First-principles data

- Li3AuS2 (space group Ibam): r²SCAN+D4 enthalpy of formation -1.2 eV/atom